Calculated properties

HLiO6V2 (R3, no. 146) | GGA-PBEsol | hole mass (harmonic mean over directions): 2.465 m_e
BaCaO8W2 (I-4, no. 82) | GGA-PBEsol (remark: doubtful) | hole mass (harmonic mean over directions): 2.401 m_e
cubic perovskite calcium stannate | RPBE (remark: doubtful) | hole mass (harmonic mean over directions): 1.103 m_e
GeBr4 (germanium tetrabromide) (P-43m, no. 215), (001) biaxial strain, ε_∥ = +4.5%, ε_⊥ = 0 | LAK (remark: doubtful) | hole mass (harmonic mean over directions): 2.514 m_e
Cu2GaInO4 (P-3m1, no. 164), at 9 GPa | GGA-PBEsol (remark: doubtful) | hole mass (harmonic mean over directions): 2.857 m_e
thortveitite-type In2Ge2O7 (C2/m), -2% uniaxial strain along [010] | GGA-PBEsol (remark: doubtful) | hole mass (harmonic mean over directions): 1.142 m_e
MgO6Si2Zn (R3, no. 146), (10-10) biaxial strain, ε_∥ = +1.5%, ε_⊥ = 0 | GGA-PBEsol (remark: doubtful) | hole mass (harmonic mean over directions): 2.540 m_e
MgCd2ZnTe4 (Cm), +1% uniaxial strain along [001] | GGA-PBE | hole mass (harmonic mean over directions): 0.214 m_e | energy relative to the unstrained cell: 0.382 meV/atom | uniaxial stress, positive in tension: 0.411 GPa
BaHfO6SnSr (P4/nmm, no. 129) | GGA-PBEsol (remark: doubtful) | hole mass (harmonic mean over directions): 1.343 m_e
Pb2Zr7O16 (R-3) | GGA-PBEsol (remark: doubtful) | hole mass (harmonic mean over directions): 1.017 m_e
O2SnZn (P4mm, no. 99) | SCAN (remark: doubtful) | hole mass (harmonic mean over directions): 1.102 m_e
Zn3WN4 (Pmn21), -2.4% biaxial strain in the (100) plane | GGA-PBEsol | hole mass (harmonic mean over directions): 1.326 m_e | energy relative to the unstrained cell: 11.29 meV/atom | mean in-plane stress, positive in tension: -6.050 GPa
LaPb2TaO6 (Fm-3m) | r²SCAN | hole mass (harmonic mean over directions): 0.551 m_e
Na2NbO6Ta (R3, no. 146) | GGA-PBEsol (remark: doubtful: the k-points may have missed a band edge, or a crossing of bands) | hole mass (harmonic mean over directions): 2.401 m_e
CuN2NaTi (P-4m2, no. 115) | RPBE | hole mass (harmonic mean over directions): 1.583 m_e
Sr2Ta2O7 (strontium pyrotantalate) (Fd-3m, no. 227), in the unit cell of Ca2Ta2O7 | GGA-PBE | hole mass (harmonic mean over directions): 1.288 m_e
Ga4TeSeS2, sheet, +4% biaxial strain in its plane | PBEsol+D3(BJ) | hole mass (harmonic mean over directions): 0.225 m_e | energy relative to the unstrained cell: 24.68 meV/atom | mean in-plane stress, positive in tension: 3.187 N/m
Li2ZrF6 (P-31m), -0.5% biaxial strain in the (0001) plane | DFT-LDA (remark: doubtful) | hole mass (harmonic mean over directions): 3.889 m_e
GaAlP2 (P3m1), +0.5% uniaxial strain along [0001] | PBE+D3(BJ) | hole mass (harmonic mean over directions): 0.325 m_e | energy relative to the unstrained cell: 0.255 meV/atom | uniaxial stress, positive in tension: 0.837 GPa
CdMg4S4Te (R3m, no. 160) | PBEsol+D3(BJ) | hole mass (harmonic mean over directions): 0.333 m_e | shear modulus (Hill average): 5.87 GPa | Young's modulus (Hill average): 16.98 GPa | elastic constant C11: 78.06 GPa | elastic constant C12: 48.74 GPa
KLiNb2O6 (R3m, no. 160), 70% unlike-species pairs, R3m ordering | WC | hole mass (harmonic mean over directions): 2.130 m_e
ordered In0.75Ga0.25P (P-43m, no. 215) | PBE+D3(BJ)+SOC | hole mass (harmonic mean over directions): 0.125 m_e
AlLa2O6Sc (R-3, no. 148) | DFT-LDA (remark: doubtful) | hole mass (harmonic mean over directions): 1.017 m_e
rutile SnO2 (P42/mnm), -0.8% biaxial strain in the (001) plane | revTPSS | hole mass (harmonic mean over directions): 1.361 m_e | energy relative to the unstrained cell: 1.613 meV/atom | mean in-plane stress, positive in tension: -2.378 GPa